Calculated properties

[PBE] ordered Ga0.5Al0.5, (10-10)-oriented slab, about 8 Å thick ({211} on the underlying cubic axes), with Zn for the outermost Al: work function = 4.13 eV
[PBE0@PBE] NaCl-type lithium hydride (001), 22.1 Å film: calculated band gap = 3.89 eV
[r²SCAN] LaLuO3 [P21/m]: calculated band gap = 4.29 eV; vs experimental value: LaLuO3 (perovskite, Pnma): optical gap 5.6 eV
[PBEsol] phenacite-type germanium(IV) nitride (0001), 4.7 Å film: electron affinity = 5.82 eV
[PBE] GaVC2 [#160], substitutional Ge on the vanadium site, 1 in 7: lattice constant a = 3.307 Å, lattice constant c = 15.87 Å, mean distance from the doped site to its 4 nearest neighbours = 2.014 Å, change in volume per atom = 0.679 %
[PBEsol] Si2CGe (010) [#8], 6.9 Å film: electron affinity = 4.41 eV
[LDA] ferrous iodide (FeI2) [#164], isolated sheet, 1 layer: density of states within about 0.2 eV of the Fermi level = 1.264 states/eV per atom, spin polarisation near the Fermi level = -97.67 %, largest spin moment on one atom = 3.253 μB
[PBEsol] GeSnSSe (11-20) [#160], 8.0 Å film: ionization energy = 4.73 eV